Simulation summary

MoOCl3* → MoCl3* + O* on Mo(110) / rev-vdW-DF2 (remark: it probably has a faster way to split; further bonds break past the saddle) / Mo-O bond length in the transition state (breaking bond) 2.72 Å / absolute value of the transition-state imaginary frequency, frozen slab 35 cm^-1 / net Bader charge of the adsorbate at the transition state -2.11 e / ZPE difference between transition state and initial state -0.01 eV
MoOBr2* → MoBr2* + O* on the Mo/N-terminated β-Mo2N(001) surface / rev-vdW-DF2 / Mo-O bond length in the transition state (breaking bond) 3.54 Å / absolute value of the transition-state imaginary frequency, frozen slab 92 cm^-1 / net Bader charge of the adsorbate at the transition state -1.35 e / ZPE difference between transition state and initial state -0.03 eV